r2SCAN predicts that a neutral ruthenium-site vacancy in Sc4Ru7Ge6 (space group Im-3m) (site 12d at 0.25 0 0.5, Ru-rich) has a formation energy without structural relaxation of 1.69 eV and a total moment difference (final − initial) of 0.0 μ_B.
r2SCAN predicts that a neutral yttrium-site vacancy in tetragonal yttrium oxyfluoride (Y-rich) has a formation energy without structural relaxation of 15.72 eV and a total moment difference (final − initial) of 1 μ_B.
r2SCAN gives a neutral lithium-site vacancy in LiErO2 (space group P21/c) (Li-rich) a formation energy without structural relaxation of 5.02 eV.
r2SCAN predicts that a neutral strontium-site vacancy in Sr3Cu2Cd2As4 (space group P-3m1) (site 2c at 0 0 0.26, Sr-rich) has a formation energy without structural relaxation of 3.39 eV and a total moment difference (final − initial) of 0.0 μ_B.
r2SCAN gives the neutral vacancy in bcc tantalum (Ta-rich) a formation energy without structural relaxation of 3.75 eV and a total moment difference (final − initial) of 0.0 μ_B.
r2SCAN+rVV10 gives a neutral oxygen-site vacancy in Sr6Bi3O2 (space group I4/mmm) (O-rich) a formation energy without structural relaxation of 5.57 eV.
r2SCAN predicts that a neutral palladium-site vacancy in Ca3Pd4As4 (space group Immm) (site 4i at 0 0 0.25, Pd-rich) has a formation energy without structural relaxation of 1.08 eV and a total moment difference (final − initial) of 0.0 μ_B.
r2SCAN predicts that a neutral Al vacancy in LaCr2Al20 (space group Fd-3m) (site 16c at 0 0 0, Al-rich) has a formation energy without structural relaxation of 0.36 eV and a total moment difference (final − initial) of -0.5 μ_B.
r2SCAN gives a neutral O vacancy in Ca3IrO6 (space group P21/c) (site 4e at 0.4 0.22 0.07, O-rich) a formation energy without structural relaxation of 4.04 eV.
r2SCAN predicts that a neutral lanthanum-site vacancy in LaNi2AsN (space group Cmcm) (La-rich) has a formation energy without structural relaxation of 6.57 eV and a total moment difference (final − initial) of 0.0 μ_B.
r2SCAN predicts that a neutral sulfur-site vacancy in La3CuGeS7 (space group P63) (site 6c at 0.11 0.59 0.73, S-rich) has a formation energy without structural relaxation of 2.70 eV and a total moment difference (final − initial) of 0.0 μ_B.
r2SCAN predicts that a neutral palladium-site vacancy in LaPd2In (space group P63/mmc) (Pd-rich) has a formation energy without structural relaxation of 1.45 eV and a total moment difference (final − initial) of 0.0 μ_B.
r2SCAN gives a neutral mercury-site vacancy in mercury tungstate (space group C2/c) (Hg-rich) a formation energy without structural relaxation of 4.93 eV and a total moment difference (final − initial) of 0.0 μ_B.
r2SCAN predicts that a neutral oxygen-site vacancy in barium pentatitanate (space group P21/c) (site 4e at 0.51 0.57 0.11, O-rich) has a formation energy without structural relaxation of 5.81 eV.
r2SCAN predicts that a neutral calcium-site vacancy in CaNiGe2 (space group Cmcm) (Ca-rich) has a formation energy without structural relaxation of 3.60 eV and a total moment difference (final − initial) of 0.0 μ_B.
r2SCAN gives a neutral Ir vacancy in Sm3Ir2Si2 (space group Cmcm) (site 4c at 0 0.32 0.25, Ir-rich) a formation energy without structural relaxation of 2.66 eV and a change in total magnetic moment excluding 4f moments of 0.0 μ_B.